First-principles data

Crystal; Space group; System; Method; Result
AsNpS; P4/nmm; (100) facet, 9.5 Å thick; SOGGA; "density of states N(E) averaged over approximately E_F ± 0.2 eV 1.857 states/eV per atom; spin polarization P close to the Fermi level 94.42 %; largest on-site spin moment 3.713 μ_B"
FePt3; P63/mmc; (10-11) facet, 9.7 Å thick; DFT-r2SCAN; calculated E_gap 0.00 eV